First-principles data

| crystal | symmetry | system | theory | remark | result |
|---|---|---|---|---|---|
| monoclinic PdZn | C2/m | - | r²SCAN | - | mean density of states in a window of roughly ±0.2 eV centred on E_F 0.255 states/eV per atom; mean carrier speed at the Fermi energy 9.457 10⁵ m/s |
| rhombohedral Cd3MgS2Te2 | R3m | - | PET-OMAD-S (machine-learned potential) | - | arithmetic mean of the Voigt and Reuss shear moduli 13.85 GPa; Hill Young's modulus E_H 37.80 GPa; elastic stiffness c11 69.43 GPa; elastic stiffness c12 35.98 GPa; elastic stiffness c13 31.93 GPa; elastic stiffness c33 79.48 GPa |
| rhombohedral GeSi8C | R3m | under an applied pressure of 16 GPa | r²SCAN | - | atomic volume 16 Å3/atom |
| orthorhombic GaAl2N3 | Imm2 | - | r²SCAN | without LO-TO splitting | ω_max(Γ) 734 cm-1 |
| HfMoN2 | P-6 | - | GGA-PBEsol | without LO-TO splitting | ω_max(Γ) 698 cm-1 |
| monoclinic La3Tl3S3TeSe2 | Cm | shear strain of +3.6% between the [100] and [010] directions | MACE-MPA-0 (machine-learned potential) | - | strain energy 2.757 meV atom⁻¹; shear stress τ 0.757 GPa |
| tetragonal NaScGeO4 | I-4 | - | SCAN+rVV10 | doubtful | harmonic mean of the directional hole effective masses 4.227 mₑ |
| full-Heusler Co2FeSi | - | uniaxial [001] strain of -2.4% | r²SCAN | without LO-TO splitting | ω_max(Γ) 342 cm-1 |
| triclinic FeN4 | P-1 | -1% equibiaxial strain in (001) | LDA | - | mean density of states in a window of roughly ±0.2 eV centred on E_F 0.353 states/eV per atom; spin polarization near the Fermi level -40.23 %; max. atomic spin moment m_s 0.138 μ_B |
| rhombohedral ordered Mg0.6Zn0.4O | R-3m | under an applied pressure of 4 GPa | revTPSS | - | theoretical band gap E_g 3.1 eV |
| hexagonal Nb2BP | P6_3/mmc | - | PET-OMAD-S (machine-learned potential) | - | formation energy per atom -0.9 eV atom⁻¹ |
| Pd6CuAu2Zn3 | Cmmm | - | GGA-PBEsol | - | atomic volume 14 Å3/atom |